First-principles data

Zr2TiNb (space group Fm-3m)
functional: r2SCAN meta-GGA
density of electronic states at εF: 1.04 per eV per atom

TlCeP2S6 (space group P21/c)
functional: r2SCAN meta-GGA
⟨V_Bader⟩(Tl): 31.4 Å^3
⟨V_Bader⟩(Ce): 20.4 Å^3
⟨V_Bader⟩(P): 10.6 Å^3
⟨V_Bader⟩(S): 28.9 Å^3